Computed values

Crystal	Space group	Theory	Calculated bandgap energy [eV]
indium aluminum gallium nitride (In2AlGa3N6)	No. 8	PBE0@PBE	2.6